Computed values

Task: estimate the r2SCAN result for Ta4Rh5 in I4/mmm.
Answer: unit-cell edge length a 8.423 Å, length of lattice vector c 3.929 Å, theoretical density 14.75 g cm⁻³, average nearest-neighbor distance ⟨dNN⟩ 2.670 Å and shortest interatomic distance 2.638 Å

Q: What does r2SCAN give for a Ca dopant on a Ba site in OsBaF6 in R-3m, no. 166 (1 out of 4)?
A: The unit-cell edge length a is 7.443 Å, the length of lattice vector c is 7.104 Å, the average distance from the impurity site to the 12 nearest atoms is 2.667 Å and the relative variation of the volume per atom is -3.875 %.

Q: What does r2SCAN give for a Pb dopant on a Sc site in thortveitite (Sc2Si2O7) in C2/m, no. 12 (doped with 25% lead)?
A: The unit-cell edge length a is 6.683 Å, the unit-cell edge length b is 8.615 Å, the length of lattice vector c is 4.704 Å, the average distance from the impurity site to the 6 nearest atoms is 2.325 Å and the relative variation of the volume per atom is 4.017 %.

Task: estimate the r2SCAN result for AlNiPtLa in R3m, no. 160.
Answer: unit-cell edge length a 4.261 Å and length of lattice vector c 15.15 Å